| Formula | Theory | Result |
|---|---|---|
| P-4m2 Ga2AsP(100) [zincblende (110)] on P4mm BaTiO3(100), fit 4 | r²SCAN+rVV10 with HSE06 band edges | valence band step from BaTiO<sub>3</sub> to Ga<sub>2</sub>AsP 3.07 eV; conduction band step from BaTiO<sub>3</sub> to Ga<sub>2</sub>AsP 1.54 eV |
| cubic CsCl (110) grown on cubic BeS (110) | r²SCAN+rVV10 with HSE06 band edges | valence band step from BeS to CsCl -1.53 eV; conduction band step from BeS to CsCl 0.975 eV |